Computed values

When LaRh4Ge6 [I-42m] is calculated with r²SCAN, the bulk modulus B is 141 GPa.